Task: estimate the GGA-PBEsol result for the (100) Ba2TaS2Se2 surface (space group I4/mmm, no. 139) (11.9 Å film).
Answer: E_surf 0.57 J/m2

Task: estimate the r2SCAN meta-GGA result for the Sb_Mo defect (site 3 of 3) in W3Mo3Cr2N8 (space group P3m1, no. 156) (11.1% Sb) (remark: doubtful: the cells may be in different spin or electronic states, so their differences needn't come from the stated change).
Answer: near-Fermi-level density of states (DOS, window half-width ≈ 0.4 eV) 0.338 states/eV per atom, spin polarization near E_F -14.00 %, total magnetic moment per cell 5.213 Bohr magnetons and highest spin moment of any atom 2.146 Bohr magnetons

Q: What does vdW-DF3-opt2 give for the (11-20) Au3Cu surface (space group R-3m, no. 166) (8.5 Å film)?
A: The work function φ is 5.24 eV.

Q: What does GGA-PBEsol give for the (10-10) NbNi2 surface (space group P63/mmc, no. 194) (12.3 Å film)?
A: The near-Fermi-level density of states (DOS, window half-width ≈ 0.2 eV) is 1.348 states/eV per atom.

Q: What does mTASK give for the (100) surface of La4Pd2Ag5 (space group P2/m) (22.1 Å film)?
A: The near-Fermi-level density of states (DOS, window half-width ≈ 0.2 eV) is 0.593 states/eV per atom.

Task: estimate the HSE06 hybrid DFT result for the (001) FeAuSb4 surface (space group P21/c, no. 14) (12.9 Å film) (remark: doubtful: it includes the strain energy of another functional's geometry).
Answer: E_surf 0.56 J/m2

Task: estimate the GGA-PBEsol result for the neutral Ga_Mn defect in MnRh4CuGa2 (space group P4/mmm, no. 123) (32-atom cell) (remark: not the ground state).
Answer: near-Fermi-level density of states (DOS, window half-width ≈ 0.4 eV) 0.652 states/eV per atom, spin polarization near E_F 24.42 %, total magnetic moment per cell 11.18 Bohr magnetons and highest spin moment of any atom 3.418 Bohr magnetons

Task: estimate the HSE06 hybrid DFT result for Ta3NbIr5 (space group Imm2, no. 44).
Answer: volume 15.7 A^3/atom